DFT results

Cr_Al in zinc-blende aluminum phosphide (No. 216) (charge +1, 2 unpaired electrons, no free-carrier scattering) was studied in r²SCAN + T-matrix and Boltzmann transport (remark: this method missed its lab check on dopants that give free carriers; the defect's scattering is probably a little low; leaves out scattering by the defect's spin or reorientation), where its lattice thermal conductivity at 300 K (1e17 defects/cm³) equals 106 W/(m K), its lattice thermal conductivity at 300 K (1e18 defects/cm³) equals 105 W/(m K), its lattice thermal conductivity at 300 K (1e19 defects/cm³) equals 98.2 W/(m K), its lattice thermal conductivity at 300 K (1e20 defects/cm³) equals 67.0 W/(m K) and its lattice thermal conductivity at 300 K (1e21 defects/cm³) equals 28.2 W/(m K). Within r²SCAN + T-matrix and Boltzmann transport, Liᵢ in rutile tin dioxide (No. 136) (charge +1, no free-carrier scattering, averaged over directions) (remark: this method missed its lab check on dopants that give free carriers; the defect's scattering is probably a little low) is found to have a lattice thermal conductivity at 300 K (1e17 defects/cm³) of 47.1 W/(m K), a lattice thermal conductivity at 300 K (1e18 defects/cm³) of 47.0 W/(m K), a lattice thermal conductivity at 300 K (1e19 defects/cm³) of 46.2 W/(m K), a lattice thermal conductivity at 300 K (1e20 defects/cm³) of 40.0 W/(m K) and a lattice thermal conductivity at 300 K (1e21 defects/cm³) of 23.4 W/(m K). Si_O in indium gallium zinc oxide (No. 160) (ordered model, (1 Zn + 3 In)-coordinated O site, charge +4, Si relaxed off the site, like an interstitial beside a vacancy, no free-carrier scattering, 1e20 defects/cm³) was studied in PBEsol (partly with r²SCAN force constants) + T-matrix and Boltzmann transport (remark: the same calculation in r2SCAN missed its lab check on dopants that give free carriers; the defect's scattering is probably a little low; the real, disordered material conducts heat much less well; rough, as an atom is too loosely held to be harmonic), where its lattice thermal conductivity at 300 K (perpendicular to c) equals 11.5 W/(m K) and its lattice thermal conductivity at 300 K (along c) equals 9.13 W/(m K). Within PBEsol (partly with r²SCAN force constants) + T-matrix and Boltzmann transport, Alᵢ in 4H-silicon carbide (No. 186) (4H polytype, charge +1, no free-carrier scattering, averaged over directions) (remark: the same calculation in r2SCAN missed its lab check on dopants that give free carriers; the defect's scattering is probably a little low; from a small supercell, whose images affect the defect strongly) is found to have a lattice thermal conductivity at 300 K (1e17 defects/cm³) of 424 W/(m K), a lattice thermal conductivity at 300 K (1e18 defects/cm³) of 409 W/(m K), a lattice thermal conductivity at 300 K (1e19 defects/cm³) of 328 W/(m K) and a lattice thermal conductivity at 300 K (1e20 defects/cm³) of 176 W/(m K). Ta_Al in aluminum arsenide (charge +2, no free-carrier scattering, 1e20 defects/cm³) was studied in r²SCAN + T-matrix and Boltzmann transport (remark: this method missed its lab check on dopants that give free carriers), where its lattice thermal conductivity at 300 K (with only the defect's mass change) equals 32.9 W/(m K). Na_B in c-boron phosphide (charge +1, 1 unpaired electron, Na relaxed off the site, no free-carrier scattering, 1e20 defects/cm³) was studied in r²SCAN + T-matrix and Boltzmann transport (remark: this method missed its lab check on dopants that give free carriers; leaves out scattering by the defect's spin or reorientation; rough, as its spin state depends on the k-points; rough, as an atom is too loosely held to be harmonic; its structure depends on the supercell's size), where its lattice thermal conductivity at 300 K (with only the defect's mass change) equals 405 W/(m K) and its lattice thermal conductivity at 300 K (with only the defect's force-constant change) equals 123 W/(m K). Znᵢ in alpha-gallium oxide (charge +2, no free-carrier scattering, averaged over directions) was studied in PBEsol (partly with r²SCAN force constants) + T-matrix and Boltzmann transport (remark: the same calculation in r2SCAN missed its lab check on dopants that give free carriers; the defect's scattering is probably a little low), where its lattice thermal conductivity at 300 K (1e17 defects/cm³) equals 15.2 W/(m K), its lattice thermal conductivity at 300 K (1e18 defects/cm³) equals 15.2 W/(m K), its lattice thermal conductivity at 300 K (1e19 defects/cm³) equals 14.8 W/(m K), its lattice thermal conductivity at 300 K (1e20 defects/cm³) equals 12.2 W/(m K) and its lattice thermal conductivity at 300 K (1e21 defects/cm³) equals 6.74 W/(m K). Within PBEsol (partly with r²SCAN force constants) + T-matrix and Boltzmann transport, Sn on Sb's site in zinc-blende GaSb (F-43m) (charge -1, no free-carrier scattering, 1e20 defects/cm³) (remark: the same calculation in r2SCAN missed its lab check on dopants that give free carriers; the host's gap nearly or wholly closes in this functional) is found to have a lattice thermal conductivity at 300 K (with only the defect's mass change) of 29.9 W/(m K). Within PBEsol (partly with r²SCAN force constants) + T-matrix and Boltzmann transport, interstitial Mg in zinc-blende InAs (F-43m) (charge +2, no free-carrier scattering) (remark: the same calculation in r2SCAN missed its lab check on dopants that give free carriers; the defect's scattering is probably a little low; the host's gap nearly or wholly closes in this functional) is found to have a lattice thermal conductivity at 300 K (1e17 defects/cm³) of 20.8 W/(m K), a lattice thermal conductivity at 300 K (1e18 defects/cm³) of 20.7 W/(m K), a lattice thermal conductivity at 300 K (1e19 defects/cm³) of 19.5 W/(m K), a lattice thermal conductivity at 300 K (1e20 defects/cm³) of 14.5 W/(m K) and a lattice thermal conductivity at 300 K (1e21 defects/cm³) of 7.88 W/(m K). N_Se in zinc selenide (charge -1, no free-carrier scattering, 1e20 defects/cm³) was studied in HSE06 (partly with r²SCAN force constants) + T-matrix and Boltzmann transport (remark: the same calculation in r2SCAN missed its lab check on dopants that give free carriers; the defect's scattering is probably a little low), where its lattice thermal conductivity at 300 K (free paths limited by boundaries to 20 nm) equals 3.42 W/(m K), its lattice thermal conductivity at 300 K (free paths limited by boundaries to 100 nm) equals 6.54 W/(m K) and its lattice thermal conductivity at 300 K (free paths limited by boundaries to 1000 nm) equals 10.9 W/(m K). Within HSE06 (partly with r²SCAN force constants) + T-matrix and Boltzmann transport, Ca_C in cubic diamond (carbon) (neutral) (remark: the same calculation in r2SCAN missed its lab check; rough, as its electronic state depends on the k-points) is found to have a lattice thermal conductivity at 300 K (1e17 defects/cm³) of 2590 W/(m K), a lattice thermal conductivity at 300 K (1e18 defects/cm³) of 2370 W/(m K), a lattice thermal conductivity at 300 K (1e19 defects/cm³) of 1520 W/(m K) and a lattice thermal conductivity at 300 K (1e20 defects/cm³) of 562 W/(m K). Within r²SCAN + T-matrix and Boltzmann transport, Asᵢ in magnesium oxide (charge -1, no free-carrier scattering, 1e20 defects/cm³) (remark: this method missed its lab check on dopants that give free carriers; the defect's scattering is probably a little low) is found to have a lattice thermal conductivity at 300 K (free paths limited by boundaries to 20 nm) of 12.9 W/(m K), a lattice thermal conductivity at 300 K (free paths limited by boundaries to 100 nm) of 17.8 W/(m K) and a lattice thermal conductivity at 300 K (free paths limited by boundaries to 1000 nm) of 22.3 W/(m K). Ca_In in bixbyite indium oxide (C2-symmetric In site, charge +1, no free-carrier scattering, 1e20 defects/cm³) was studied in PBEsol (partly with r²SCAN force constants) + T-matrix and Boltzmann transport (remark: the same calculation in r2SCAN missed its lab check on dopants that give free carriers; the defect's scattering is probably a little low), where its lattice thermal conductivity at 300 K (with only the defect's force-constant change) equals 10.6 W/(m K). S_As in cubic boron arsenide (neutral, 1 unpaired electron) was studied in HSE06 (partly with r²SCAN force constants) + T-matrix and Boltzmann transport (remark: the same calculation in r2SCAN missed its lab check; leaves out scattering by the defect's spin or reorientation; from a small supercell, whose images affect the defect strongly; the force constants are rough), where its lattice thermal conductivity at 300 K (1e17 defects/cm³) equals 1600 W/(m K), its lattice thermal conductivity at 300 K (1e18 defects/cm³) equals 1390 W/(m K), its lattice thermal conductivity at 300 K (1e19 defects/cm³) equals 655 W/(m K), its lattice thermal conductivity at 300 K (1e20 defects/cm³) equals 174 W/(m K) and its lattice thermal conductivity at 300 K (1e21 defects/cm³) equals 57.7 W/(m K). Feᵢ in α-alumina (No. 167) (charge +1, 3 unpaired electrons, no free-carrier scattering, 1e20 defects/cm³, averaged over directions) was studied in HSE06 (partly with r²SCAN force constants) + T-matrix and Boltzmann transport (remark: the same calculation in r2SCAN missed its lab check on dopants that give free carriers; the defect's scattering is probably a little low; leaves out scattering by the defect's spin or reorientation), where its lattice thermal conductivity at 300 K (free paths limited by boundaries to 20 nm) equals 10.2 W/(m K), its lattice thermal conductivity at 300 K (free paths limited by boundaries to 100 nm) equals 15.4 W/(m K) and its lattice thermal conductivity at 300 K (free paths limited by boundaries to 1000 nm) equals 22.2 W/(m K). Mo_Si in silicon (charge -1, 1 unpaired electron, no free-carrier scattering, 1e20 defects/cm³) was studied in HSE06 (partly with r²SCAN force constants) + T-matrix and Boltzmann transport (remark: the same calculation in r2SCAN missed its lab check on dopants that give free carriers; leaves out scattering by the defect's spin or reorientation; from a small supercell, whose images affect the defect strongly; the force constants are rough), where its lattice thermal conductivity at 300 K (with only the defect's mass change) equals 91.5 W/(m K) and its lattice thermal conductivity at 300 K (with only the defect's force-constant change) equals 108 W/(m K).